| Compound | Case | Functional | Remark | Result |
|---|---|---|---|---|
| substitutional W at the Se site in a freestanding 2H-WSe$_{2}$ monolayer under a tensile biaxial strain of 4% | - | HSE06 | a charge is only barely stable; such values missed their lab check | transition level above valence band (0/-1) 1.45 eV; transition level below conduction band (0/-1) 0.03 eV; transition level relative to the vacuum level (0/-1) -4.14 eV |
| Zn–O scission by HF$_{2}$⁻(aq) in a cluster model of In, Ga, Zn or Sn oxide such as IGZO or ITO (Zn(OH)(H$_{2}$O)$_{2}$–OGa(OH)$_{2}$(H$_{2}$O)) | 3 further explicit waters, etchant at 1 mol/L, a path on which the metal first binds the new group | ωB97M-V/SMD//B3LYP-D4 | this method missed its lab check; includes the metal's uptake of water; the metal may hold too few waters; forms with a further bridge, which can be much lower, were left out | electronic energy of the reactant complex relative to the separated reactants -99.0 kJ/mol; electronic energy of the first transition state relative to the separated reactants (Zn-F forms) -86.0 kJ/mol; electronic energy of the first intermediate relative to the separated reactants (with the bond whole and a new group other than water on the metal) -103.3 kJ/mol; electronic energy of the second transition state relative to the separated reactants (Zn-F forms) -94.3 kJ/mol; electronic energy of the second intermediate relative to the separated reactants (with the bond whole and a new group other than water on the metal) -95.5 kJ/mol; electronic energy of the third transition state relative to the separated reactants (Zn-O breaks) -83.4 kJ/mol |
| the gas-phase dissociative ionization e⁻ + ZrCl3(OEt) → ZrCl3 + OEt⁺ (rearranged) + 2 e⁻ | - | r²SCAN-D4//ωB97X-D3(BJ) | not checked against measurements | thermochemical threshold energy at 0 K 11.27 eV |
| silyl-transfer reaction WF$_{6}$ + SiHCl$_{3}$ → W(SiCl$_{3}$)F$_{5}$ + HF in the gas phase | - | PW6B95-D3(BJ)//ωB97X-D3(BJ) | not checked against measurements | reaction enthalpy at 298 K 161.0 kJ/mol |